Computed values

SrAl2Zn2Ga2 [R-3m] by DFT (PBEsol) → DOS near EF (about ±0.2 eV) 0.335 states/eV per atom
hexagonal SrZn₅ [P6/mmm, hexagonal] by DFT (PBEsol) → DOS near EF (about ±0.2 eV) 0.375 states/eV per atom